Simulation summary

| crystal | symmetry | functional | average electron effective mass [m₀] |
|---|---|---|---|
| SnSiS2Te2 | P21 | HSE06+D3(BJ) | 0.97 |
| Ca<sub>2</sub>SrTi<sub>2</sub>O<sub>7</sub> | I4/mmm | r²SCAN | 0.63 |
| Ca<sub>4</sub>HgO<sub>5</sub> | I4/m | r²SCAN | 0.44 |
| Cs<sub>2</sub>PdTe<sub>2</sub> | Immm | mBEEF | 0.67 |